Calculated properties

PBEsol gives the Va_Sc⁰ defect (site 1 of 3) in Sc₅AlN₆ (Pmmm) (cell size N_atoms = 48) a total spin magnetic moment of the cell of 1.091 μ_B and a highest spin moment of any atom of 0.121 μ_B.
LDA gives the Oᵢ⁰ defect in CuMn₂InSe₄ (I4̄2m) (cell size N_atoms = 32) a total spin magnetic moment of the cell of 0.000 μ_B and a highest spin moment of any atom of 4.414 μ_B.
PBEsol predicts that the Va_C⁰ defect (site 3 of 3) in CsNiC₃N₃S₃ (P2₁/c) (cell size N_atoms = 44) has a total spin magnetic moment of the cell of 6 μ_B and a highest spin moment of any atom of 1.420 μ_B.
LDA gives the Va_In⁰ defect in famatinite-type In₀.₂₅Ga₀.₇₅P (cell size N_atoms = 32) (remark: doubtful) a total spin magnetic moment of the cell of 0.135 μ_B and a highest spin moment of any atom of 0.011 μ_B.
LDA gives the Sr_Nb defect in fergusonite YNbO₄ (C2/c) (1/4 substitution) a total spin magnetic moment of the cell of 3 μ_B and a highest spin moment of any atom of 0.335 μ_B.
r2SCAN gives the Va_H⁰ defect in CsKPdH₄ (I4̄m2) (cell size N_atoms = 56) a total spin magnetic moment of the cell of 1 μ_B and a highest spin moment of any atom of 0.185 μ_B.
LDA predicts that the Fe_Mg defect in wurtzite MgTe (1/24 substitution) has a total spin magnetic moment of the cell of 3.998 μ_B and a highest spin moment of any atom of 3.194 μ_B.
r2SCAN+D3(BJ) gives a vanadium dopant on an aluminum site in Rh2O3(II)-type Al₂O₃ (1/16 substitution) a total spin magnetic moment of the cell of 2 μ_B and a highest spin moment of any atom of 1.599 μ_B.
OFR2 gives the Y_Ru defect in SrRu₂O₆ (P3̄1m) (16.7% Y substitution) (remark: doubtful: the moment doesn't fit the electron count, so bands are partly filled on this k-mesh) a total spin magnetic moment of the cell of 1.238 μ_B and a highest spin moment of any atom of 1.315 μ_B.
r2SCAN predicts that the Va_Cd⁰ defect (site 2 of 2) in Cd₂Zn₄SeTe₅ (P3m1) (cell size N_atoms = 36) (remark: doubtful: the moment doesn't fit the electron count, so bands are partly filled on this k-mesh) has a total spin magnetic moment of the cell of 0.676 μ_B and a highest spin moment of any atom of 0.082 μ_B.
LDA+U gives V substituting for U in K2UO4 (I4/mmm) (20% V) a total spin magnetic moment of the cell of 1 μ_B.
BEEF-vdW predicts that As substituting for S (next to 3 Ca and 3 Sb) in Ca3Sb2S4Te2 (R-3m) (1 in 16) (remark: doubtful: the moment doesn't fit the electron count, so bands are partly filled on this k-mesh) has a total spin magnetic moment of the cell of 0.864 μ_B and a highest spin moment of any atom of 0.133 μ_B.
WC gives the Va_Ca⁰ defect (site 2 of 2) in CaF₂ (P6̄2m) (cell size N_atoms = 27) a total spin magnetic moment of the cell of 2 μ_B and a highest spin moment of any atom of 0.298 μ_B.
optB88-vdW gives Pt substituting for Cu in MgCu2SiS4 (Pmn21) (12.5% Pt) a total spin magnetic moment of the cell of 0.998 μ_B and a highest spin moment of any atom of 0.362 μ_B.
r2SCAN+rVV10 gives the Poᵢ⁰ defect in Pb₂Bi₂S₃Po₂ (P3̄m1) (cell size N_atoms = 36) (remark: doubtful) a total spin magnetic moment of the cell of 0.222 μ_B and a highest spin moment of any atom of 0.081 μ_B.
r2SCAN predicts that the N_O defect (5-fold site) in SrTiO₃ (Imma) (4.17% N substitution) has a total spin magnetic moment of the cell of 1 μ_B and a highest spin moment of any atom of 0.632 μ_B.